First-principles data

Within r²SCAN molecular dynamics, the recoil ejection of Cu from the surface of bare Cu(110) slab (kick along the outward normal to the Cu atom, which has 11 Cu-Cu bonds to the surface and lies 1.14 Å below the highest atom, 0.72 nm² cell at 0 K, one trajectory after a recoil of 5.978 eV) is found to have a greatest force pulling the Cu back of 1.75 eV/Å, a rise of the Cu at the greatest force of 2.91 Å, an angle of its flight from the normal (as the Cu comes clear) of 1 degrees, a kinetic energy of its lateral motion (as the Cu comes clear) of 0.00 eV, a kinetic energy of the slab (as the Cu comes clear) of 0.42 eV and a largest displacement in the slab (as the Cu comes clear) of 0.22 Å.